Computed values

[r2SCAN] Al1 Gd1 O2 [P-3]: V/N = 13 A^3/atom
[r2SCAN with spin-orbit coupling, self-consistent] 4H-BaMnO3 [P63/mmc]: K (self-consistent r2SCAN+SOC) = -0.14 MJ/m³, MAE per magnetic atom (r2SCAN, self-consistent) = -0.057 meV
[r2SCAN+rVV10] Cs6 S1 Te1 [Imm2]: V/N = 61 A^3/atom
[hybrid HSE06, quasi-harmonic to first order] dysprosium ferrite (DyFeO3) [R3c]: average linear thermal expansion coefficient at 300 K (HSE06) = 6.1 ppm/°C, mean linear thermal expansion coefficient from 300 to 1000 K calculated with HSE06 = 7.5 ppm/°C, HSE06-calculated mean Grüneisen constant at 300 K = 0.90, (∂P/∂T)_V at 300 K (HSE06) = 2.54 MPa/K
[r2SCAN+rVV10] Sb5 Ti1 Y4 [Pmma]: V/N = 30 A^3/atom
[r2SCAN+rVV10] Hf1 Ni2 S6 Zr1 [P3m1]: net spin moment = 0.0 μB per atom
[r2SCAN+rVV10] Al1 N1 S2 Ti1 [P-3m1]: calculated density = 3.33 g/cm3, decomposition energy ΔEd (compound minus competing phases) = 64 meV/atom, cohesive energy per atom = 5.44 eV per atom, N(EF) = 0.07 per eV per atom
[PBEsol] Nb2V10Au3Hg [Pmmm], (411) surface: surface energy σ = 2.4 J m-2
[r2SCAN+rVV10] Au1 P5 Sb4 [P-1]: E_form = 0.0 eV per atom
[r2SCAN] Al1 Cu1 Sn2 [Cmmm]: calculated density = 5.71 g/cm3, decomposition energy ΔEd (compound minus competing phases) = 90 meV/atom, cohesive energy per atom = 3.53 eV per atom, N(EF) = 0.20 per eV per atom
[r2SCAN] Th3SeS2 [P-6m2] (remark: the magnetic order is undecided): net spin moment = 0.1 μB per atom
[r2SCAN] Ca3 Cu2 Ru1 [P-1] (remark: the magnetic order is undecided): site magnetic moment (max.) = 0.62 Bohr magnetons, volume magnetization μ0M = 0.06 T, unsigned degree of spin polarisation at EF = 5 %, energetic preference for ferromagnetism over the lowest-lying alternative ordering = 2 meV per magnetic atom
[r2SCAN] Mg3 O4 Zn1 [Pm-3m]: E_form = -2.6 eV per atom
[r2SCAN] Ag2Zn2SiO5 [P21/c]: calculated density = 5.88 g/cm3, decomposition energy ΔEd (compound minus competing phases) = 57 meV/atom, cohesive energy per atom = 4.33 eV per atom
[an optimally tuned hybrid (PBE-based)] MgTe [Pm-3n]: optimally tuned αSR = 43.2 %, WF spread Ω for the orbital used to tune the hybrid = 2.95 Å²
[PBEsol] Mn3 Nb2 Sn1 [P63/mmc]: V/N = 15 A^3/atom
[r2SCAN] Ba1 Mo2 O6 [P-1], no spin: calculated density = 5.39 g/cm3, cohesive energy per atom = 5.87 eV per atom, N(EF) = 0.054 per eV per atom
[r2SCAN] In3 Rb1 [P4/mmm]: rigidity modulus = 8 GPa, E = 20.9 GPa
[r2SCAN+rVV10] P5 Si1 Ti2 V1 [P21/m]: E_form = -0.8 eV per atom
[r2SCAN+U] Co1 Li2 O2 [I41/acd]: rigidity modulus = 46 GPa, E = 119 GPa
[HSE06] Mo1 O4 P1 [Cmcm]: computed energy gap = 3.2 eV
[r2SCAN+rVV10] La2VTe5 [P-1]: E_form = -1.4 eV per atom
[r2SCAN+rVV10] RbGdCdSe3 [Cmcm]: V/N = 30 A^3/atom
[r2SCAN+U] nickel orthotitanate (Ni2TiO4) [Cmmm]: V/N = 11 A^3/atom